| compound | symmetry | system | functional | remark | result |
|---|---|---|---|---|---|
| intermetallic MgLa$_{3}$Y$_{2}$ | No. 123 | - | MACE-MPA-0 (machine-learned potential) | - | bulk modulus 32 GPa |
| Be2Si2Bi3Sb | C2 | - | r2SCAN | - | average of the 4 shortest interatomic distances from the Bi site 2.607 Å |
| intermetallic W$_{2}$CrFe | No. 225 | fixed Ta$_{2}$CrFe cell | HSE06 | - | density of electronic states g(E) within roughly 0.2 eV on either side of the Fermi level 0.376 states/eV per atom; spin polarization near the Fermi level 16.84 %; largest on-site spin moment 2.970 Bohr magnetons |
| scandium gallium aluminum nitride ScGaAlN$_{3}$ | No. 107 | +1.6% uniaxial deformation along [001] | r2SCAN | - | strain energy E$_{s}$ 1.983 meV atom⁻¹; uniaxial stress (tension positive) 4.040 GPa |
| hafnium titanium germanide HfTiGe$_{4}$ | No. 38 | biaxially strained by +1.2% in the (001) plane | r2SCAN | - | lowest optical phonon frequency at Γ (imaginary shown as negative) 88.53 cm^-1 |
| AgCdSeF | No. 129 | - | HSE06 | - | calculated band gap 0.0 eV |
| intermetallic Ti$_{4}$IrZn$_{3}$ | No. 123 | fixed Sc$_{4}$IrZn$_{3}$ cell | HSE06 | - | calculated band gap 0.0 eV |
| HgSb$_{2}$Se$_{2}$Cl$_{2}$ | No. 12 | biaxially strained by +1.6% in the (001) plane | r2SCAN | - | lowest optical phonon frequency at Γ (imaginary shown as negative) -44.80 cm^-1 |
| CaMgIn2 | Fm-3m | - | SevenNet-l3i5 (machine-learned potential) | - | speed of sound (longitudinal, polycrystalline) 3.129 km s⁻¹; S-wave velocity of the polycrystalline material 1.175 km s⁻¹; θ$_{D}$ from the mean sound velocity 134.6 K |
| Ga$_{2}$AlP$_{2}$As | No. 44 | - | PBEsol | - | lowest optical phonon frequency at Γ (imaginary shown as negative) 93.16 cm^-1 |
| HfZr$_{2}$GeO$_{8}$ | No. 35 | - | PBEsol | - | formation energy -3.0 eV per atom |
| intermetallic TiPdIn | No. 194 | fixed TiPdAl cell | optB88-vdW | - | density of electronic states g(E) within roughly 0.2 eV on either side of the Fermi level 0.679 states/eV per atom |
| intermetallic SrLaIr | No. 156 | - | PET-MAD-S 1.6 (machine-learned potential) | without LO-TO splitting | highest phonon wavenumber at q = 0 (without LO–TO splitting) 136 cm^-1 |
| hafnium niobium copper silicide HfNbCu$_{2}$Si$_{4}$ | No. 99 | fixed TiNbCu$_{2}$Si$_{4}$ cell | HSE06 | - | calculated band gap 0.0 eV |
| AgBS2 | C2/c | -3% biaxial strain in the (001) plane | LDA | - | average volume per atom 17 Å3/atom |
| Al$_{5}$As$_{4}$Sb | No. 82 | -1.6% uniaxial deformation along [001] | PBEsol | - | average volume per atom 24 Å3/atom |